DFT results

Calculations on the gas-phase dissociative ionization e⁻ + Mg(allyl)2 → Mg(allyl)⁺ + allyl + 2 e⁻ with PBE0-D3(BJ)//ωB97X-D3(BJ) (remark: not checked against measurements) yield a thermochemical threshold at 0 K of 8.81 eV.
With ωB97M-V/SMD//B3LYP-D4, we obtain for aqueous-phase hydrolysis by H2O of the Si–N bond of the SiO_xN_y model cluster Si(OSiH3)2(NH2)-NHSiH3 (3 further explicit waters, in pure water, associative path) (remark: this method missed its lab check) a ΔE_elec of the product complex vs. separated reactants of -100.1 kJ/mol.
With r2SCAN+rVV10 with HSE06 band edges, we obtain for a substitutional sodium impurity at the boron site in h-boron nitride (space group P6_3/mmc) (in the growth that favours it most, with chemical potentials relative to the elements of -0.05 eV for Na and -1.77 eV for B) (remark: not converged with the cell's size; not checked against measurements) a formation energy in the 0 charge state with the Fermi level at the valence band maximum of 5.93 eV, a formation energy in the -1 charge state with the Fermi level at the valence band maximum of 8.71 eV, a formation energy in the -2 charge state with the Fermi level at the valence band maximum of 12.40 eV and a defect formation energy with E_F halfway between the VBM and CBM of 5.93 eV.
With LAK on r2SCAN geometries, we obtain for Ge (Fd-3m) with As on 0.781% of the Ge sites (3.4×10²⁰ cm⁻³) (periodic array of neutral dopants, at the undoped r2SCAN lattice, no spin-orbit coupling, conduction band edge taken at L) (remark: not checked against measurements) a ratio of doped to pristine band group velocity at the Fermi level, with supercell folding corrected for of 1.01, a fraction of spectral weight remaining in the unfolded band at the Fermi surface (FS) of 96 %, an As contribution to the band at the Fermi level of 5.6 % and a projected weight of the undoped band on the atom to be replaced, at the Fermi surface of 0.8 %.
With LAK on r2SCAN geometries, we obtain for an O atom (bonded to 4 In; 3.89 Å from the defect) at an O vacancy (charge 0; the missing O was bonded to 3 In and 1 Ga; nearest metals In at 2.0 Å, In at 2.1 Å, In at 2.3 Å, Ga at 2.6 Å and In at 3.5 Å) in amorphous In-Ga-Zn oxide (In:Ga:Zn = 5:1:3) (remark: such values missed their lab check; a learned potential made the glass; it may ionize in a larger cell) an oxygen-17 quadrupolar coupling C_Q of 2.28 MHz.
With r2SCAN with half a core hole, we obtain for an O atom (neighbours Ga at 1.83 Å (which has 4 O), Ga at 1.93 Å (4 O), Ga at 2.02 Å (5 O); 2.38 Å from the defect) at an O vacancy (charge 0; the missing O was bonded to 4 Ga; nearest metals Ga at 1.4 Å, Ga at 2.0 Å, Ga at 2.1 Å, Ga at 2.2 Å and Ga at 3.4 Å) in amorphous-phase Ga2O3 (remark: such values missed their lab check; a learned potential made the glass) an O K-edge XANES onset shift (same atom, with defect minus without) of -0.27 eV and a centre-of-gravity shift of the O K-edge absorption spectrum with respect to the same atom in the defect-free cell of -0.32 eV.
With HSE, we obtain for a substitutional copper impurity at the hafnium site in monoclinic hafnia (charge -1, spin 1, about C1 symmetry, nucleus: O with 1 Cu at 1.95 Å and 2 Hf at 2.05 to 2.06 Å, 1.95 Å from the atom with the most spin) (remark: the ground state is unsure) a ¹⁷O isotropic hyperfine coupling constant of -29.8 MHz, a ¹⁷O dipolar hyperfine coupling T (A∥ = a_iso + 2T) of -24.9 MHz, an e²qQ/h for ¹⁷O of -5.90 MHz, an asymmetry parameter η of 0.42, a local spin population from Voronoi analysis of 0.294 electrons and a s contribution to the site's PAW-sphere spin magnetisation of 0.009 electrons.
With r2SCAN+rVV10, we obtain for MeOH adsorbed on bare hexagonal La2O3(0001) (coverage 0.83 per nm², intact) (remark: at best metastable, as a reacted form is lower in r2SCAN+rVV10) an adsorption energy E_ads (negative = exothermic) of -0.80 eV.